Computed values

LAK on r²SCAN geometries predicts that an O atom (bonded to 2 In and 1 Ga; 2.53 Å from the defect) at an O vacancy holding one H (charge -1; as H on metal; the missing O was bonded to 2 In and 1 Ga; nearest metals In at 1.4 Å, In at 2.1 Å, Ga at 2.7 Å, Ga at 3.2 Å and Zn at 3.2 Å) in low-density a-InGaZnO₄ (ρ = 5.53 g/cm³) (remark: such values missed their lab check; a learned potential made the glass; it may ionize in a larger cell; metals trap two of the electrons, and in HSE06 such forms are almost never as stable as charge +1) has a quadrupole coupling C_Q of ¹⁷O of 5.29 MHz.